Within r²SCAN-D4//ωB97X-D3(BJ), dissociative electron attachment to gas-phase IrCl3 yielding IrCl2⁻ + Cl (remark: not checked against measurements) is found to have a thermodynamic threshold energy at 0 K of -0.15 eV.

Within HSE06 on r²SCAN geometries, the 90° Lomer dislocation in GaAs in F-43m, No. 216 (Burgers vector 1/2⟨110⟩, line along ⟨110⟩, glide plane (001), core structure: 5/7 ring, dipole array with cores 20 Å apart) (remark: this method missed its lab check; the crystal between the cell's cores is strongly sheared) is found to have a highest occupied level relative to the bulk VBM, over both cores (bulk band gap 1.36 eV) of 0.28 eV and an E_LUMO − E_VBM(bulk), lowest over both cores (bulk E_g = 1.36 eV) of 0.68 eV.

Within B2GP-PLYP-D3(BJ)//ωB97X-D3(BJ), the gas-phase dissociative ionization e⁻ + InMe(NH2) → In(NH2) + CH3⁺ + 2 e⁻ (remark: not checked against measurements) is found to have a thermodynamic threshold energy at 0 K of 10.47 eV.

A ruthenium interstitial defect in rutile GeO2 was studied in DD-RSH-CAM (remark: a lower state may be missing; this method missed its lab check on levels), where its zero-phonon line for electron capture in charge state +3 equals 2.63 eV, its reorganisation energy λ for electron capture by a centre of charge +3 equals 0.93 eV, its ⟨ħω⟩ (e⁻ capture, initial q = +3) equals 81 meV, its HR factor S, lower limit (e⁻ capture, charge state +3) equals 11.6, its configuration-coordinate crossing-point barrier for electron capture by the +3 charge state equals 0.77 eV and its emission peak energy for radiative electron capture in charge state +3 equals 1.70 eV.

Within r²SCAN+rVV10, CH2F2 on the (0001) face of low-quartz SiO2 bearing 9.7 geminal silanol groups per nm² (not dissociated, surface concentration 0.70E14 cm-2) is found to have a net QTAIM charge of the adsorbate of -0.01 e and a vacuum level shift ΔE_vac due to adsorption of -0.35 eV.

CHNC(CH₃)NC* → CNC(CH₃)NC* + H* on Co/Si-terminated CoSi(100) was studied in RPBE//rev-vdW-DF2 (remark: not checked against measurements), where its energy of reaction with all species adsorbed separately equals 0.12 eV.

H2O* → OH* + H* on O-precovered, Si-terminated tetragonal MoSi2(112) (7.3 O/nm²) (A = 1.24 nm²) was studied in r²SCAN+rVV10//rev-vdW-DF2 (remark: the same calculation in rev-vdW-DF2 missed its lab check on clean surfaces' barriers; the layer has a lower arrangement that the search missed; the barrier may be too high, as the path starts above the reactants' lowest state; the surface itself rearranges; counts from the reactant's rearranged layer; the top may be too high, as its layer is in a higher form than the reactant's; may include a further rebuilding of the surface; any barrier to entering the layer is left out), where its transition-state energy referenced to the vapor-phase reactant equals 0.17 eV.

Within PBEsol on rescaled r²SCAN geometries, an isolated 2.9 nm thick (110) slab of Mo in Im-3m, No. 229 (13 layers of atoms, upper face decorated with ordered nitrogen adatoms at an areal density of 7.1 nm⁻²) is found to have a Fermi-level DOS normalized per conductor atom of 0.610 states/(eV atom).

the gas-phase abstraction Ir(MeCp)(chd) + CH3 → Ir(cyclo[CH2CHCHCHCHCH])(MeCp) + CH4 (chd: 1,3-cyclohexadiene) was studied in transition-state theory with Eckart tunneling on ωB97M-V//ωB97X-D3(BJ) (remark: not checked against measurements), where its log10 of the high-pressure-limit rate constant (cm³ molecule⁻¹ s⁻¹) at 100 °C equals -17.9, its log10 of the high-pressure-limit rate constant (cm³ molecule⁻¹ s⁻¹) at 200 °C equals -17.1, its log10 of the high-pressure-limit rate constant (cm³ molecule⁻¹ s⁻¹) at 300 °C equals -16.5 and its log10 of the high-pressure-limit rate constant (cm³ molecule⁻¹ s⁻¹) at 400 °C equals -16.0.

Within binary-encounter-Bethe (BEB) theory on Hartree-Fock orbitals with an ωB97M-V threshold, gaseous Mo(O2CH)3 (name: tris(formato)molybdenum) (remark: not checked against measurements; Hartree-Fock's electronic state may differ from DFT's) is found to have a total electron ionization cross section at 70 eV of 15.9 Å², a total electron ionization cross section at 100 eV of 16.6 Å², a total electron ionization cross section at 200 eV of 14.5 Å², a total electron ionization cross section at 500 eV of 9.17 Å² and a total electron ionization cross section at 1000 eV of 5.73 Å².

the reaction Al(CH3)Cl2* → AlCl2* + CH3* on Al/Co-terminated CoAl(110) was studied in optB88-vdW//rev-vdW-DF2 (remark: this method puts whole depositions too far uphill), where its energy of reaction with all species adsorbed separately equals -0.21 eV.

Within rev-vdW-DF2//r²SCAN+rVV10, the reaction [C4H10O3Si]H* + MoCl5 → [C4H10O3Si]MoCl4* + HCl at a full inhibitor layer of butyltrihydroxysilane (bound by Si(nBu)(OH)3 → SiC4H11O3* + ½ H2; 5.4 per nm²), less one molecule per cell, on pristine W(110) (supercell area of 1.48 nm²) (remark: not checked against measurements; an unconfirmed saddle; the adsorbed precursor is ionized, so this holds only at about one per cell; the reference layer relaxed to a lower form) is found to have a reaction barrier from the adsorbed state of 1.30 eV.

polar o-HfO2 co-doped on the cation sublattice with La (6.25%) and Mo (3.12%) (relaxed lattice parameters and positions (zero stress), one Hf29La2MoO64 SQS, no configurational averaging) was studied in GGA-PBEsol (remark: not checked against measurements), where its a equals 5.260 Å, its lattice constant b equals 5.060 Å and its unit-cell parameter c equals 5.080 Å.

F interstitial at the asymmetric 70° (10 -6 -4 1)/(8 -6 -2 -9) grain boundary in hcp Ru (MLIP stability rank 11/79 (rank 1 most stable), solute coverage 0.99 atoms/nm²) was studied in PBEsol + Landauer transport (remark: the same calculation in r2SCAN missed its lab check on pure metals' clean boundaries), where its Δγ_GB (specific resistance change from the clean GB) equals 0.094 fΩ m², its resistance-area product equals 0.857 fΩ m², its average reflection probability R for electrons incident from the (10 -6 -4 1) grain equals 54.6 %, its average reflection probability R for electrons incident from the (8 -6 -2 -9) grain equals 60.1 % and its ballistic Landauer conductance per unit area equals 0.6696 ×10¹⁵ S/m².

Within transition-state theory on r²SCAN-D4//PBE0-D3(BJ) with Lindemann falloff, the gas-phase reaction AlH2(N(CH3)2) → AlH3 + CH3NCH2 (remark: the same calculation in ωB97M-V missed its lab check on main-group rates; the saddle lies below the separated products) is found to have a lg(k/s⁻¹) at 300 °C in 100 Pa of N2 of -0.7.

Within r²SCAN-D4//ωB97X-D3(BJ), the gas-phase dissociative electron attachment e⁻ + SbPhCl2 → SbCl2⁻ + Ph (remark: not checked against measurements; a ground state's spin is unsure) is found to have a thermodynamic threshold energy at 0 K of 0.95 eV.